Simulation summary

Formula, Symmetry, Case, Method, Remark, Result
Al8As3PSb4, R-3m, -, PET-MAD-S 1.6 (machine-learned potential), -, "single-crystal elastic constant C44 45.44 GPa; maximum zone-centre vibrational frequency of the computational cell 301.9 cm^-1; enthalpy of mixing ΔH_mix from the R-3m end members Al2AsSb and Al2PSb 3.897 meV per atom; Voigt-Reuss-Hill Poisson ratio ν_VRH 0.300; speed of sound (longitudinal, polycrystalline) 5.017 km/s; isotropic aggregate V_S 2.682 km/s"
chromium dinitride, P63/mmc, "vanadium substitutional on Cr, substituted fraction x = 1/18", HSE06, -, energy of substitution -1.61 eV
AgNaO7Te2, Imma, -, HSE06, doubtful: it includes the strain energy of another functional's geometry, enthalpy of mixing ΔH_mix from the Imma end members Ag2Te2O7 and Na2Te2O7 -8.742 meV per atom
AuSiY, P63mc, "(11-20) surface plane, t_film = 10.6 Å", MVS, -, WF 4.07 eV
Ca6S5, C2/m, "Cl substitutional on S (site 3 of 3), substituted fraction x = 1/15", PBEsol, -, calculated largest spacing between adjacent energy levels near the Fermi level 1.946 eV; calculated highest occupied to lowest unoccupied eigenvalue gap 0.000 eV
Ni3Pt2U, Imm2, -, r2SCAN-L, doubtful: it includes the strain energy of another functional's geometry, enthalpy of mixing ΔH_mix from the F-43m end members UPt5 and UNi5 6.756 meV per atom
Ag2Al7La2Sr, C2/m, "neutral vacant La site, 36-atom simulation cell", vdW-DF2, -, electronic density of states near the Fermi level (within about 0.4 eV) 0.443 states/eV per atom
SrRhSn, P4/nmm, "(100) surface, 11.2 Å film", PBEsol, -, WF 3.14 eV
AlCuMg3PdY3, P3, "neutral vacant Y site, 27-atom simulation cell", r2SCAN+SOC, -, electronic density of states near the Fermi level (within about 0.4 eV) 0.686 states/eV per atom
Ir4Cu, I4/m, -, vdW-DF3-opt1, -, electronic density of states near the Fermi level (within about 0.4 eV) 0.954 states/eV per atom
BiCoCuIn, Pmc21, "(010) surface plane, t_film = 11.0 Å", PBEsol, -, WF 4.29 eV
Ga2MnO8W, Cmmm, -, r2SCAN, -, largest single-site spin moment (m_max) 2.603 μB
cesium hexafluoroaurate, R-3, -, HSE06, -, calculated min. direct gap 4.771 eV
Au4SnY, P4/mmm, "(101) surface plane, t_film = 13.5 Å", LDA, -, electronic density of states near the Fermi level (within about 0.2 eV) 0.376 states/eV per atom
Ni8Sb, I4/mmm, -, HSE06, -, electronic density of states near the Fermi level (within about 0.2 eV) 0.387 states/eV per atom; near-E_F spin polarization -27.55 %; largest single-site spin moment (m_max) 0.708 μB
BaLa2Co, P-3m1, "(11-20) surface, 4.1 Å film", PBEsol, -, WF 2.62 eV
LiPoO2Br, P21/m, "(010) surface, 8.2 Å film", BEEF-vdW, -, electron affinity χ 3.86 eV
Mg7Sn, I4/mmm, "(100) surface, 8.9 Å film", HSE06, doubtful, electronic density of states near the Fermi level (within about 0.2 eV) 0.360 states/eV per atom
D019 Ir3W, -, "Co substitutional on Ir, substituted fraction x = 1/18", SOGGA, doubtful: it includes the strain energy of another functional's geometry, energy of substitution 0.39 eV
AsClSe, P21/m, -, LDA, -, electron effective mass 0.56 m0
Fe2PdTi3, -, "(110) surface slab, roughly 8 angstroms thick, using the ordered phase's crystallographic axes, outermost iron atoms replaced by cobalt", r2SCAN, -, electronic density of states near the Fermi level (within about 0.2 eV) 0.688 states/eV per atom
Ag2Cu4Ni, I4mm, -, r2SCAN, -, electronic density of states near the Fermi level (within about 0.4 eV) 0.432 states/eV per atom
SnGe11, C222, "neutral Ge vacancy (site 1 of 5), 24-atom cell", GFN1-xTB (tight binding), -, electronic density of states near the Fermi level (within about 0.4 eV) 0.324 states/eV per atom
Ag2CdGeS4, I-42m, "(100) surface plane, t_film = 13.9 Å", PBEsol, -, ionization potential 6.15 eV
Mo2RuCu, P4mm, -, MACE-MPA-0 (machine-learned potential), -, V/N 14.3 Å^3/atom
Ni7Pd5, -, "(100) surface slab, approximately 12 Å in thickness, {10-12}-oriented in the parent hexagonal frame, germanium in place of the outermost palladium", PBEsol, -, WF 4.86 eV
Pb7F12Br2, P-6, -, DSH+SOC, -, calculated largest spacing between adjacent energy levels near the Fermi level 5.792 eV; calculated highest occupied to lowest unoccupied eigenvalue gap 5.792 eV
Ag12SnGeS2O16, I-4m2, -, PBEsol, -, V/N 13.8 Å^3/atom
W2CoPt, I4/mmm, "(100) surface, 7.5 Å film", EV93, -, WF 4.04 eV
Br3FrMn, P63/mmc, "Te substitutional on Br, substituted fraction x = 1/18", PBEsol, not the ground state, total magnetization of the cell 29 μB; largest single-site spin moment (m_max) 4.448 μB
Ge2Ir2La, P4/nmm, "(100) surface plane, t_film = 4.3 Å", PBEsol, -, surface formation energy 1.45 J m⁻²
GeHfTi, P4/nmm, "Nb substitutional on Hf, substituted fraction x = 1/8", r2SCAN+SOC, -, energy of substitution 0.52 eV